Simulation summary

Al1 C2 Ti1 V2 [P6_3/mmc] by DFT-r2SCAN → intrinsic resistivity at 300 K 17.1 micro-ohm cm
rock-salt dysprosium arsenide by DFT-r2SCAN → intrinsic resistivity at 300 K 29.7 micro-ohm cm
Cu3SiS4 [I-42m] by DFT-r2SCAN → intrinsic resistivity at 300 K 58.9 micro-ohm cm
Hf1 Lu1 N2 [R-3m] by DFT-r2SCAN → intrinsic resistivity at 300 K 12.0 micro-ohm cm
zirconium disilicide (ZrSi2) [P4_2/nmc] by DFT-PBEsol → intrinsic resistivity at 300 K 22.8 micro-ohm cm; vs expt.: ZrSi2 (Cmcm): resistivity 35 μΩ cm
B5 Be1 Ti3 [Cmcm] by DFT-r2SCAN → intrinsic resistivity at 300 K 8.4 micro-ohm cm
B3 C5 Li4 [Cmm2] by DFT-r2SCAN → intrinsic resistivity at 300 K 8.2 micro-ohm cm
Cu1 Pd1 Te2 [P-3m1] by DFT-r2SCAN → intrinsic resistivity at 300 K 18.3 micro-ohm cm